Crystal; System; Theory; Centre-to-ligand Zr–S distance [angstrom]; Sulfur–zirconium–sulfur angle [°]
gaseous ZrS2; name: zirconium disulfide; ωB97X-D3(BJ); 2.195; 112